HfNb2TiSi8 (Cm)
functional: r2SCAN
enthalpy of formation: -0.5 eV atom⁻¹